First-principles data

According to r2SCAN+U, Ba2 F7 Mn1 [C2/c] has a theoretical band gap of 2.67 eV.
According to DFT (r2SCAN), Mn1 N1 V1 [P4/nmm] has a maximum on-site magnetic moment of 2.62 Bohr magnetons, a magnetic polarization J of 0.00 T and an absolute value of the spin polarization at EF of 0.00 %.
According to HSE06 with spin-orbit coupling, ordered Ba0.5Ca0.5Sn2 [P-3m1] has a ΔkW of the Weyl points nearest EF (HSE06) of 0.00 Å⁻¹ and a base-10 logarithm of the electron carrier concentration per cubic centimeter at room temperature, calculated with the HSE06 hybrid functional of 19.9.
According to DFT (r2SCAN), LaYB8 [P42/mnm] has a shear modulus of 154 GPa and a modulus of elasticity of 359 GPa.